At the r2SCAN ΔSCF on r2SCAN+rVV10 geometries level, an Al atom (bonded to 3 H and N, and to O of the surface) of intact adsorbed AlH3(NMe3) on hydroxylated α-Al₂O₃(0001) termination with 15.3 μ-OH/nm² (at a coverage of 0.73/nm²) (remark: its lab check passed, but had no case like this; its calibration, in a metal, may not carry over) shows an Al 2p3/2 core ionization energy (relative to the vacuum level of the surface with no adsorbate, calibrated using one experimental peak) of 77.40 eV. According to PBEsol ΔSCF on r2SCAN+rVV10 geometries, a surface Al atom (bonded to 3 N and F; 1.8 Å below the adsorbate-free surface's top heavy atom) beside reacted SiH2Cl2 (split into ClH2Si (on Al and F) and Cl (on Al)) on AlN(0001) slab with three F adatoms per four first-layer Al atoms (at a coverage of 1.00/nm²) (remark: its lab check passed, but had no case like this; the slab has an unscreened polarization field; the slab's own field lowers the top's lines by roughly 0.55 eV against the substrate's; its calibration, in a metal, may not carry over; other products may be lower) has an Al 2p3/2 core ionization energy (relative to the vacuum level of the surface with no adsorbate, calibrated using one experimental peak) of 80.69 eV. According to PBEsol ΔSCF on r2SCAN+rVV10 geometries, a surface Al atom (bonded to 6 Al, and to Cl and Ti of the adsorbate; 0.3 Å above the adsorbate-free surface's top heavy atom) beside the adsorbed product of the step TiCl4 → TiCl3* + Cl* on pristine Al(111) (at a coverage of 0.91/nm²) (remark: its lab check passed, but had no case like this; the product may have lower forms) has a binding energy of the Al 2p3/2 photoemission line (zero at the Fermi level, calibrated using one measured line) of 73.13 eV and a XPS chemical shift of Al 2p3/2 from the substrate component of 0.48 eV.